1. (0001) face of ruthenium with 25% of its hcp hollows filled by oxygen in a 2×2 superstructure, surface Ru atom (bonded to O and 9 Ru, and to I of the adsorbate; 1.1 Å below the adsorbate-free surface's top heavy atom; one of 3 alike) beside intact adsorbed TiI4, surface coverage 0.99 nm⁻²: r²SCAN ΔSCF on r²SCAN+rVV10 geometries (remark: its lab check passed, but had no case like this; partly dissociated, with a bond stretched by over 18%; at best metastable, as a reacted form is lower; a bond of the surface opens) core-level Ru 3d5/2 binding energy (from the Fermi level, calibrated to one measured line) 280.12 eV, core-level Ru 3d5/2 binding-energy shift (relative to the substrate's own line) 0.13 eV, initial-state part of the Ru 3d5/2 shift (relative to the substrate's own line) 0.19 eV, final-state (screening) part of the Ru 3d5/2 shift (relative to the substrate's own line) -0.06 eV